Simulation summary

crystal & space group & case & theory & remark & result \\
\hline
Sr$_4$Al$_3$In & Pm & - & r2SCAN+D4 & - & volume 38 Å^3/atom \\
Sc$_2$Pt$_2$In & P4/mbm & - & PET-OMat-S (machine-learned potential) & without LO-TO splitting & highest-frequency Γ mode without LO–TO splitting 264 cm^-1 \\
AgCuSnTe$_3$ & P2$_1$/m & neutral Cu vacancy, calculated in a cell of 24 atoms & r²SCAN & - & average outward displacement of the defect's nearest neighbors -0.025 Å \\
CdHg$_4$Zn$_3$S$_8$ & P3m1 & Mg substitutional on Zn (site 3 of 3), 1 in every 9 substituted & r²SCAN & - & substitution energy E$_{sub}$ -1.5 eV \\
Zr$_2$N(001) slab & I4$_1$/amd & 9.5-Å-thick slab & r²SCAN & - & electronic density of states near the Fermi level (within about 0.2 eV) 0.463 states/eV per atom \\
RbNaTa2O6 & P4/mmm & neutral H interstitial, 30-atom cell, from the pure elements & MS-B86bl & doubtful: it includes the strain energy of another functional's geometry & defect formation enthalpy ΔH$_f$ 1.2 eV \\
PdNi$_4$ & - & (110) surface slab, film thickness ~8 Å, {210}-oriented with respect to the parent cubic axes & HSE06 & doubtful & WF 4.1 eV \\
SrCaIrGaO$_6$ & Cm & - & LDA & - & electronic density of states near the Fermi level (within about 0.4 eV) 0.538 states/eV per atom; spin polarization around the Fermi energy -13.98 %; maximum site-projected spin moment 0.588 μB \\
Ta$_2$NbP & - & (010) surface slab, ~14 Å thick, indexed on the ordered crystal's axes, outermost Nb replaced by Zr & HSE03 & - & WF 3.8 eV \\
TiTa$_2$NbCo$_8$ & Cm & Hf substitutional on Ta (next to 12 Co, 3 Ta and 1 Ti), 1 in every 6 substituted & MACE-MPA-0 (machine-learned potential) & - & substitution energy E$_{sub}$ -0.4 eV \\
MgPSe$_3$ & R$\bar{3}$ & freestanding sheet, 3 ML & r2SCAN+D3(BJ) & - & calculated E$_g$^dir 2.444 eV \\
Sr$_4$In$_2$Ga & - & (10$\bar{1}$1) surface slab, ca. 14 Å thick, in the ordered crystal's own setting & HSE06 & - & electronic density of states near the Fermi level (within about 0.2 eV) 0.765 states/eV per atom \\